Calculated properties

InAlSb₂ [P3m1], under uniaxial strain of +2% in the [112̄0] direction; DFT (LDA); theoretical minimum direct energy gap: 0.392 eV
NbMoN2 [P-6m2]; DFT-PBE; lowest zone-center optical phonon frequency (negative if imaginary): 177.8 cm-1